Mo3Si (molybdenum silicide) in Pm-3n, cubic, Cd diffusing by the vacancy mechanism, substituting for Mo, as a complex with a vacant Mo site; r2SCAN; cadmium Bader net charge in the minimum-energy state 0.15 e; magnetic moment of Cd in the lowest-energy state 0 μ_B; relaxation volume in the lowest-energy state -1.7 Å³; shortest Cd-Si distance in the lowest-energy state 2.64 Å; shortest Cd-Mo distance in the lowest-energy state 2.87 Å
isolated Cd atom on defective free-standing ML 1T-HfSe2 (one V_Se, upper Se sublayer), adsorbed state for incidence from below; r2SCAN+rVV10; net Bader charge of Cd 0.06 e; Hirshfeld moment on Cd 0.00 μ_B; net spin moment 0.0 μ_B; shortest Cd-Se distance 3.61 Å
NiAl in Pm-3m, Cd on Ni's site; r2SCAN; Cd Bader charge -1.11 e; Cd magnetic moment 0 μ_B; minimum Cd-Al distance 2.62 Å; minimum Cd-Ni distance 2.86 Å
TaSi2 (tantalum silicide) in P6222, hexagonal, Cd diffusing by the vacancy mechanism, substituting for Si, as a complex with a vacant Si site; r2SCAN; net Bader charge of the Cd atom in the transition state -0.19 e; m_Cd at the TS 0 μ_B; relaxation volume at the saddle point 8.6 Å³; shortest Cd-Si interatomic distance at the saddle point 2.63 Å; shortest Cd-Ta interatomic distance at the saddle point 2.71 Å
TiC (titanium carbide) in Fm-3m, cubic, Cd diffusing by the vacancy mechanism, substituting for C, as a complex with a vacant C site; r2SCAN; net Bader charge of the Cd atom in the transition state -0.15 e; m_Cd at the TS 0 μ_B; relaxation volume at the saddle point 21.9 Å³; shortest Cd-C interatomic distance at the saddle point 2.29 Å; shortest Cd-Ti interatomic distance at the saddle point 2.44 Å